Computed values

| compound | symmetry | case | theory | remark | calculated band gap [eV] | observed |
|---|---|---|---|---|---|---|
| (100)-oriented LaMg$_{2}$Zn$_{4}$ surface | I4/mmm, tetragonal | film 6.9 angstroms in thickness | HISS+SOC | - | 0.0 | - |
| IrRhCoAl3 | P4mm | (110) surface, 6.2 Å film | HSEsol | - | 0.0 | - |
| (11$\bar{2}$0)-oriented rubidium bisulfide surface | R3m, rhombohedral | film 10.3 angstroms in thickness | r2SCAN+D3(BJ) | - | 3.6 | - |
| SrZrO3 | C2/c | - | HSE06 | - | 5.8 | - |
| Ir$_{3}$Se$_{2}$Te$_{4}$ | C2/m, monoclinic | - | HSEsol | - | 0.0 | - |
| LaO$_{4}$Sc | Cm, monoclinic | - | HSE06 | - | 5.1 | - |
| BaVAs2O8 | C2/m | (100) surface, 8.2 Å film | HSE06 | - | 1.9 | - |
| (100)-oriented ordered In$_{0.4}$Ga$_{0.6}$P surface | I$\bar{4}$m2, tetragonal | film 4.0 angstroms in thickness | vdW-DF3-opt2 | - | 1.4 | In0.4Ga0.6P (alloy, F-43m): optical gap = 1.85 eV (continuous film 3-3.5 nm thick on GaP(111), made by In ion implantation and annealing, optical absorption edge extrapolation) |
| (100)-oriented D023 zirconium trialuminide surface | - | film 10.0 angstroms in thickness | PBEsol | - | 0.0 | bulk ZrAl3 (tetragonal, I4/mmm): band gap = 0 eV (a metal, no gap) |
| (0001)-oriented Sn$_{2}$Ta surface | P6$_{2}$22, hexagonal | film 12.3 angstroms in thickness | HSE06 | - | 0.0 | - |
| (11$\bar{2}$0)-oriented Mo$_{3}$Nb$_{2}$ surface | R$\bar{3}$m, rhombohedral | film 9.0 angstroms in thickness | HSE06 | - | 0.0 | - |
| Hf5Fe4Zn | P4/mmm | - | HSE06 | - | 0.0 | - |
| (010)-oriented AgBaCrTe$_{3}$ surface | P2$_{1}$/m, monoclinic | film 8.5 angstroms in thickness | HISS | doubtful: the k-points may have missed a band edge, or a crossing of bands | 0.2 | - |
| Hf$_{3}$S$_{4}$SeTe | Cm, monoclinic | - | HSE06+D3 | - | 0.7 | - |
| Ta2Ru3IrAl2 | P4mm | (110) surface, 10.8 Å film | HSE06 | - | 0.0 | - |
| SnSi2Ge6C | Cm | - | HSE06 | - | 0.0 | - |
| CrRhV$_{4}$ | P2/m, monoclinic | - | r2SCAN | - | 0.0 | - |
| SrPtAgGa2 | P4/nmm | - | r2SCAN+SOC | - | 0.0 | - |
| MgPd$_{4}$Pt | Cmmm, orthorhombic | - | HSE06 | - | 0.0 | - |
| (010)-oriented C$_{2}$Hf$_{4}$N$_{3}$Nb surface | Cm, monoclinic | film 6.8 angstroms in thickness | HSE12s | - | 0.0 | - |
| (100)-oriented In$_{2}$NiSc$_{2}$Sn$_{4}$ surface | Cmmm, orthorhombic | film 4.2 angstroms in thickness | HISS | - | 0.0 | - |
| BaBi$_{2}$O$_{4}$ | R$\bar{3}$m, rhombohedral | - | HSE06+D3 | - | 3.3 | - |
| In4SbTe3 | I4/mmm | (100) surface, 12.3 Å film | r2SCAN | - | 0.0 | - |
| Au$_{2}$InMg$_{3}$ | Pmc2$_{1}$, orthorhombic | - | TM | - | 0.0 | - |